Calculated properties

Task: estimate the PBEsol result for rutile TiO2 codoped with 2 Ga_Ti and 1 W_Ti per 16 f.u. (lowest arrangement found, stress-free, space group Fmm2, the ideal rutile cell's axes a ≤ b) (remark: not checked against measurements; undoped rutile TiO2 comes out much too soft; includes local shifts around the defects).
Answer: mean polar displacement of Ti along a 0.000 Å, mean polar displacement of Ti along b 0.000 Å and mean polar displacement of Ti along c 0.020 Å